DFT results

[transition-state theory on RPBE//r²SCAN+rVV10] stepped Si(001)-(2×1) with nonrebonded SB steps, H-terminated except at the reaction site, reaction Si2H5* + H* → SiH2* + SiH4(g) (elimination from an adsorbed fragment; the group's SiH3 leaves with the other site's H) at two neighbouring atoms of a step's edge (Si-Si2H5 and Si-H), cell cross-section 4.73 nm² parallel to the surface (remark: not checked against measurements): log10 of k in 1/s for the activated step at a temperature of 400 °C = -6.0, log10 of k in 1/s for the activated step at a temperature of 600 °C = -1.6, log10 of k in 1/s for the activated step at a temperature of 800 °C = 1.2, log10 of k in 1/s for the activated step at a temperature of 1000 °C = 3.1
[r²SCAN+rVV10] MoOCl4 adsorbed on a bare anatase TiO2(101) slab, coverage 0.86 per nm², reacted: split into MoOCl3 (on O and Ti) and Cl (on Ti), 1 Mo-Cl bond opened (remark: not checked against measurements; other products may be lower): reactive adsorption energy from the gas (negative if exothermic) = -1.72 eV
[r²SCAN+rVV10] single Mg atom on freestanding pristine monolayer 1T-HfS2, adsorption geometry, 48-atom sheet under periodic boundary conditions (remark: the spin state depends on the k-mesh): E_HOMO − E_vac (atom side) = -4.47 eV, LUMO energy relative to the vacuum level on the atom's side = -4.40 eV
[r²SCAN-D4//ωB97X-D3(BJ)] electron-impact cracking of HfBr4 gas to HfBr3⁺ + Br + 2e⁻ (remark: not checked against measurements): thermodynamic threshold energy at 0 K = 12.14 eV
[r2SCAN] underdense amorphous InGaZnO4 of density 4.75 g/cm³, Ga atom (bonded to 4 O at 1.82 to 1.88 Å) (the 2nd highest in coupling of 3 such), defect-free quenched configuration #2 (remark: such values missed their lab check; a learned potential made the glass): NQCC C_Q for Ga-71 = 12.5 MHz, EFG asymmetry parameter η = 0.45
[r²SCAN+rVV10] a free-standing (110) film of 6 cation layers cut from tetragonal (P42/nmc) Hf0.5Zr0.5O2, indexed on a 3.6 × 3.6 × 5.2 Å cell, Hf and Zr in alternate planes, with 1 H2O taken up on each face per 26 Å² cell (remark: the same calculation in HSE06 missed its lab check; it may have no barrier to the lower form; sensitive to the arrangement of H; only metastable; the k-mesh can miss a band edge): mean bulk-based ionization potential (IP) of the top and bottom surfaces = 7.19 eV
[LC-ωPBE] V_O defect in the interface region of Si4O5N2 on Si(001), 4.7 Å into the amorphous Si4O5N2 from interface 1, total charge 0, reaction: among the atoms of Si-Si + a free H atom, a step that forms Si-H (remark: one path at one site in one model; a more direct path may be much lower; a doubtful saddle; no saddle lies above both ends; not checked against measurements): reverse barrier = 3.44 eV
[r²SCAN+rVV10//rev-vdW-DF2] delta-Pd2Al3 (remark: counts from a falsely ferromagnetic state of an element): formation enthalpy at 298 K including harmonic vibrational contributions = -0.789 eV/atom